Formula & Space group & Method & Result \\
\hline
I$_{4}$MgMn & C2/m & hybrid DFT (HSE06) & computed least direct gap 3.65 eV; computed band gap with spin-orbit coupling 3.45 eV \\
C$_{12}$H$_{6}$Cl$_{2}$N$_{4}$O$_{5}$ & P$\bar{1}$ & r²SCAN+rVV10 & nearest neighbours (C–H) 1.08 Å; nearest neighbours (O–N) 1.22 Å; nearest neighbours (N–N) 1.28 Å; nearest neighbours (C–C) 1.38 Å; nearest neighbours (C–Cl) 1.72 Å \\
IrO$_{6}$Sr$_{3}$ & R$\bar{3}$ & r²SCAN shifted to the HSE06 gap & refractive index at long wavelengths 2.15; electronic permittivity 4.62; refractive index at 589 nm 2.42; birefringence at long wavelengths 0.067; birefringence at 589 nm 0.153; onset of direct absorption at 1 per μm 2.26 eV \\
AgCuO$_{6}$P$_{2}$ & C2/c & DFT (r2SCAN) & electrons per atom (filled shells, O 2p) 4.8; band centre from the valence band top (filled shells, O 2p) -5.46 eV \\
MnO$_{6}$PaPt & C2/c & hybrid DFT (HSE06) & computed least direct gap 2.26 eV; computed band gap with spin-orbit coupling 1.95 eV \\
ZrGeTe3Se & Cmc21 & r²SCAN+SOC & valence spin splitting 17 meV; valence spin splitting coefficient α 0.40 eV Å; conduction spin splitting 8 meV \\
LaMgCo & Cmcm & DFT (r2SCAN) & volume 24.4 Å³/atom \\
Hf4Zr3 & P63/m & DFT (r2SCAN) & width of hyperbolic range 0.00 eV; mean interband ε2 from 800 to 2500 nm 36 \\
CuNiRh$_{6}$ & C2/m & DFT (r2SCAN) & magnetic moment 0.26 μB/atom \\
BrFPd & R$\bar{3}$m & r²SCAN+rVV10 & electron effective mass 1.20 m_e \\
AuBa$_{8}$Sb$_{5}$ & I$\bar{4}$ & r²SCAN+rVV10 & gap slope with pressure -33.9 meV/GPa; computed gap slope with log volume 0.98 eV; computed least direct gap slope with log volume 1.14 eV; hydrostatic bulk modulus 28.9 GPa \\
C$_{10}$H$_{8}$Cl$_{2}$N$_{2}$OSV & P$\bar{1}$ & r²SCAN+rVV10 & energy above hull 263 meV/atom; cohesive energy 5.06 eV/atom; density 1.79 g/cm³ \\
Mn3NiPt12 & P4/mmm & DFT (r2SCAN) & states at Fermi level with spin-orbit coupling 0.88 per eV per atom; cohesive energy with spin-orbit coupling 5.13 eV/atom \\
CaGe$_{3}$Sr & Cmcm & DFT (r2SCAN) & formation energy -0.60 eV/atom \\
Y3Rh2Ge3 & Cmcm & DFT (r2SCAN) & nearest neighbours (Rh–Ge) 2.47 Å; nearest neighbours (Y–Ge) 3.00 Å \\
HfP$_{2}$Ti$_{3}$ & I4mm & DFT (r2SCAN) & volume 15.4 Å³/atom \\